DFT results

1. amorphous mixed oxide of indium, gallium and zinc in the atomic proportions 1:3:6, O atom (neighbours Ga at 1.79 Å (which has 4 O), Zn at 1.96 Å (3 O), In at 2.14 Å (5 O); 2.43 Å from the defect) at interstitial H (charge -1; as H on metal; nearest metals Zn at 1.7 Å, In at 1.8 Å, In at 2.7 Å, Zn at 3.3 Å and In at 3.4 Å): LAK on r2SCAN geometries (remark: such values missed their lab check; a learned potential made the glass; usually not the lowest form at this charge) ¹⁷O NMR quadrupolar coupling parameter C_Q 4.80 MHz, ηQ 0.64
2. InGaZnO4 in the amorphous state, O atom (bonded to 1 In and 2 Ga at 1.86 to 2.15 Å), defect-free, quenched sample 3: DFT (r2SCAN) (remark: such values missed their lab check; a learned potential made the glass; the sign means little, as η is near 1) ¹⁷O NMR quadrupolar coupling parameter C_Q -4.12 MHz, ηQ 0.93